Calculated properties

1. amorphous SiO$_{2}$ with 4.1×10¹⁴ OH/cm², reaction O-H* + Ru(EtCp)2 → O-Ru(EtCp)* + EtCpH (Ru(EtCp)2 = bis(ethylcyclopentadienyl)ruthenium) at a full inhibitor layer of trimethoxy(propyl)silane (bound by Si(nPr)(OMe)3 + H* → SiC5H13O2* + CH4O; 2.8 per nm²), 1.45 nm² cell: HSE06-D3(BJ)//r²SCAN+rVV10 (remark: not checked against measurements; from a constrained structure, not a true saddle; one patch of a glass that a learned potential made; the slab has a lower form) E$_{TS}$ relative to the separated reactants 6.43 eV, activation barrier relative to the adsorbed state 7.09 eV